DFT results

1. orthorhombic Pb3HfNb2O9 in Cmmm, +2% (100) biaxial strain, out-of-plane dimension fixed: PBE calculated band gap 0.00 eV
2. tetragonal Bi2VAsO8 in I-4: r2SCAN0 calculated band gap 4.59 eV